Simulation summary

Task: estimate the DFT (PBEsol) result for the band of the Si-O stretch of OH bonded to Si (mixed with the motion of the slab's own bonds; the lower in wavenumber of 2 such; one mode per cell) at the reacting site before the step O-HfCl3* + HCOOH → O-HfCl2(O2CH)* + HCl (earlier: HfCl4 binds at O-H and loses Cl as HCl) on α-cristobalite SiO2(101) with 4.9 single silanols per nm² (1.6 nm² cell) (remark: such values missed their lab check in r2SCAN+rVV10).
Answer: harmonic frequency 911 cm^-1